Computed values

r²SCAN predicts that the (001) surface of Ge-containing Si at +2% strain and a relative Sb chemical potential of −0.65 eV has a γ of 0.952 J/m^2, a surface-clearing potential of -1.12 eV, a margin to a phase boundary of 0.44 eV and a seg. energy of -0.0504 eV.
LDA gives the (001) surface of Ge-containing Si at −4% strain and a relative Te chemical potential of −0.56 eV a γ of 1.02 J/m^2, a surface-clearing potential of -0.898 eV, a margin to a phase boundary of 0.34 eV and a seg. energy of -0.235 eV.
r2SCAN predicts that Sb in Ge(001) at −1.5% strain under H at Δμ = −0.45 eV has a γ of 0.875 J/m^2, a surface-clearing potential of -0.633 eV, a margin to a phase boundary of 0.18 eV and a seg. energy of -1.85 eV.